Calculated properties

| Formula | Space group | Theory | Remark | Excess enthalpy over a mechanical mixture of P2/m Bi$_2$Sb$_2$STe$_5$ and P2/m Bi$_2$In$_2$STe$_5$ [meV per atom] |
|---|---|---|---|---|
| Bi2 In1 S1 Sb1 Te5 | Pm | rev-vdW-DF2 | doubtful: the cell and its end members may not have kept one structure | -5.705 |